First-principles data

## La2SnSb (space group R-3m)
r²SCAN results
net spin moment: 0.00 μB/atom

## F1 Sb1 Se2 Sr1 (space group P4/nmm, tetragonal)
vdW-DF3-opt2 results
mean atomic volume: 24.0 A^3/atom

## Mo1 N8 Ti7 (space group Fm-3m, cubic)
r2SCAN+rVV10 results
ΔHf: -1.82 eV per atom

## V2CAs MAX phase, (10-12) surface plane
r²SCAN results
γ_surf: 1.81 J m⁻²

## Hf2 Ni3 Si1 (space group P6_3/mmc, hexagonal), (10-12) surface plane
r²SCAN results
remark: on (10−12), O next to Hf, H to Hf and Ni
r²SCAN barrier height ΔE‡ for dissociating adsorbed H2O: 0.20 eV
r2SCAN energy of H2O fragments coadsorbed on neighboring sites: -2.96 eV
energy of the H2O dissociation transition state with the r2SCAN functional: -0.953 eV

## ordered In1.9375Ga0.0625Se2S (space group Cm, monoclinic)
HSEsol results
mean atomic volume: 32.8 A^3/atom

## Al1 N3 Zr4 (space group P6_3/mmc, hexagonal)
revTPSS results
ΔHf: -1.53 eV per atom

## Fe4 Ga1 Mn1 (space group P3m1, trigonal)
r²SCAN results
net spin moment: 2.14 μB/atom

## ordered Cd0.2Zn0.8Se (space group I-4, tetragonal)
r2SCAN+rVV10 results
mean atomic volume: 23.5 A^3/atom

## Br6 Cu2 Mo1 (space group C2/m, monoclinic)
r2SCAN+rVV10 results
ΔHf: -0.55 eV per atom

## ordered Hf1.5Zr0.5N (space group C2/m, monoclinic)
r²SCAN results
net spin moment: 0.00 μB/atom

## InAlN2 (space group Pmc21)
r²SCAN results
splitting between the lowest and next conduction bands at the conduction band minimum: 2.59 eV
smallest energy separation to the next band among states near the valence band maximum: 0.15 eV
lowest hole effective mass in any crystal direction: 0.44 m_0
mh* along the heaviest direction: 5.03 m_0
depth of the highest opposite-spin valence state below the valence band maximum: 0.00 eV
splitting between the top two valence bands at the VBM: 0.22 eV

## wurtzite-kesterite Ag2ZnSiS4
r²SCAN results
splitting between the lowest and next conduction bands at the conduction band minimum: 1.11 eV
smallest energy separation to the next band among states near the valence band maximum: 0.19 eV
lowest hole effective mass in any crystal direction: 0.93 m_0
mh* along the heaviest direction: 1.64 m_0
depth of the highest opposite-spin valence state below the valence band maximum: 0.00 eV
splitting between the top two valence bands at the VBM: 0.31 eV

## InAsS3 (space group Cmc21), interstitial Ag
r2SCAN+rVV10, against HSE06's band edges results
donor ionization energy: 0.21 eV
acceptor charge transition level referenced to the VBM: 1.29 eV
energy separation between the deepest defect level and the nearest band edge: 0.21 eV

## monoclinic cobalt monogermanide (space group C2/m, monoclinic), compare: structure
PBEsol against the same structure relaxed again results
relative energy ΔE_PBEsol referenced to the lower-energy structure reported for the trial: -9 meV per atom

## Fe1 Ni2 (space group Immm, orthorhombic), (110) surface plane
r²SCAN results
ΔE_O* (r2SCAN): -0.33 eV